Compound & Symmetry & System & Method & Result \\
\hline
Ti$_{2}$SeS & No. 44 & - & r2SCAN meta-GGA & average DOS within approximately ±0.2 eV of the Fermi level 0.175 states/eV per atom; ⟨v$_{F}$⟩ 2.471 10⁵ m/s \\
cubic SrTiO3 & Pm-3m & -1.5% uniaxial strain along [001], other dimensions held & GGA-PBEsol & average nearest-neighbor distance ⟨d$_{NN}$⟩ 2.094 Å; min. Sr–1NN distance 2.734 Å; first-shell Sr bond distance (max.) 2.755 Å \\